1. orthorhombic Sc4PAs3 (Cmmm, no. 65): HSE V/N 20.0 Å³/atom